Calculated properties

Formula  Symmetry  Case  Functional  Result
BiSb5Se3Te6  P3m1  neutral Se interstitial, 45-atom cell  HSE06+D3(BJ)  theoretical widest gap in the density of states around EF 0.465 eV; theoretical energy gap between occupied and unoccupied states 0.465 eV
(0 1 0)-oriented VHf₃NbC₅ surface  Imm2, No. 44  d_slab = 9.0 Å  MGGAC  workfunction 3.8 eV
(1 0 0)-oriented BaMoFeP₂ surface  I4̄m2, No. 119  d_slab = 7.7 Å  r2SCAN  theoretical bandgap energy 0.0 eV
CoPdNi2  Cm  neutral Co-on-Pd antisite, 36-atom cell  SOGGA  electronic DOS in a window of about ±0.4 eV centered on the Fermi energy 1.273 states/eV per atom; spin polarisation of the electronic states near the Fermi level -66.06 %; largest on-site spin moment 1.863 Bohr magnetons
(1 1 0)-oriented La₂Ni₂Ga surface  Cmmm, No. 65  d_slab = 11.3 Å  r2SCAN  mean nearest-neighbor separation 2.598 Å; z_max − z_min of the slab's atomic positions 10.27 Å; closest atom–atom distance 2.462 Å
Pd₆CuGa₅  P2/m, No. 10  -  r2SCAN  electronic DOS in a window of about ±0.4 eV centered on the Fermi energy 0.376 states/eV per atom
(1 1 0)-oriented MnCu₂In surface  Fm3̄m, No. 225  d_slab = 8.6 Å  LDA  workfunction 4.6 eV
AmCl3  P63/m  (0001) surface, 8.2 Å film  PBEsol+U  CBM depth below vacuum 5.3 eV
GeS₂  I4̄2d, No. 122  Si at the Ge position (SiGe), 1 out of 16  HSE06  substitutional energy -1.0 eV
CrCo₂  Cmcm, No. 63  -  r2SCAN  electronic DOS in a window of about ±0.2 eV centered on the Fermi energy 1.068 states/eV per atom
SrGd₂Al₂O₇  I4/mmm, No. 139  neutral vacancy on the Gd sublattice (VGd), supercell size: 48 atoms  MVS  M_tot per cell 46 Bohr magnetons; largest on-site spin moment 6.752 Bohr magnetons
K₃LiIrO₄  C2/c, No. 15  -  r2SCAN  largest on-site spin moment 1.372 Bohr magnetons